Calculated properties

| crystal | space group | method | result |
|---|---|---|---|
| monoclinic SrCuAs2O7 | P21/c | r²SCAN | electron mass (at 11° from c) 16 m_e |
| tetragonal MgCdSn2P4 | I-4 | r2SCAN+rVV10 | electron mass (in the ab plane) 0.13 m_e; electron mass (along c) 0.15 m_e |
| monoclinic K2Li2PuS4 | C2/m | r²SCAN | electron mass (at 3° from a) 10 m_e; electron mass (along b) 33 m_e |
| monoclinic Cs2UO2Se2 | C2/m | r2SCAN+rVV10 | electron mass (along b) 3.2 m_e |
| Hg2GeS | R3m | r2SCAN+rVV10 | electron mass (in the ab plane) 0.16 m_e; electron mass (along c) 0.32 m_e |
| triclinic AsI3F6 | P-1 | r2SCAN+rVV10 | electron mass (at 17° from [111]) 2.4 m_e; electron mass (at 19° from [11−1]) 5.4 m_e; electron mass (at 17° from [1−10]) 18 m_e |
| monoclinic Mn6O7F5 | Cm | r2SCAN+U | electron mass (along b) 5.2 m_e; electron mass (at 17° from [101]) 6.7 m_e; electron mass (at 8° from [10−1]) 17 m_e |
| C6H4Ag2N4 | P21/c | r2SCAN+rVV10 | electron mass (along b) 0.94 m_e; electron mass (normal to the ab plane) 1.7 m_e; electron mass (along a) 7.6 m_e |
| Cu5O2(AsO4)2 | P-1 | r²SCAN | electron mass (at 31° from c) 2.1 m_e; electron mass (at 40° from the normal to the ac plane) 3.1 m_e; electron mass (at 20° from the normal to the bc plane) 6.8 m_e |
| rhombohedral NiTiF6 | R-3 | r2SCAN+U | electron mass (in the ab plane) 30 m_e; electron mass (along c) 38 m_e |
| trigonal NaLiSbCl6 | P-31c | r2SCAN+rVV10 | electron mass (in the ab plane) 1.8 m_e; electron mass (along c) 2.8 m_e |
| monoclinic C13H8Cu2N2O5 | C2/c | r2SCAN+rVV10 | electron mass (at 4° from a) 4.1 m_e; electron mass (along b) 5.5 m_e; electron mass (at 4° from the normal to the ab plane) 20 m_e |